{"formula": "Cs₃TbTm₂Te₆", "sg": "C2/m", "xc": "r2SCAN+rVV10 shifted to the HSE06 gap", "remark": "4f levels left out", "calculated onset above band gap [eV]": 0.96, "onset of direct absorption at 10 per μm [eV]": 2.94, "direct absorption at 589 nm [per μm]": 0.00, "efficiency of an ideal solar cell 0.5 μm thick by direct absorption [%]": 4.1}
{"formula": "LiAcIrO₅", "sg": "C2/c", "xc": "r2SCAN shifted to the HSE06 gap", "calculated onset above band gap [eV]": 0.22, "onset of direct absorption at 10 per μm [eV]": 1.86, "direct absorption at 589 nm [per μm]": 11, "efficiency of an ideal solar cell 0.5 μm thick by direct absorption [%]": 23.3}